Nd4O5(O2)2 in C2/m, #12 by r2SCAN+rVV10 (remark: 4f levels left out) => calculated energy gap 0.66 eV
BeCO3 in Cc, #9 by PBE0 => formation energy from the elements -1.94 eV atom⁻¹; vs experiment: BeCO3 (phase not stated): formation enthalpy -1025.1 kJ/mol (298.15 K)